- amorphous InGaZnO4, Zn atom (bonded to 5 O; to 4 O without the defect; 2.54 Å from the defect) at interstitial H (charge -1; as a hydroxyl; nearest metals Zn at 2.5 Å, Zn at 2.5 Å, Ga at 2.7 Å, In at 2.9 Å and Ga at 3.0 Å): LAK on r2SCAN geometries (remark: such values missed their lab check; a learned potential made the glass; it may ionize in a larger cell; metals trap two of the electrons, and in HSE06 such forms are almost never as stable as charge +1) C_Q(⁶⁷Zn) -24.4 MHz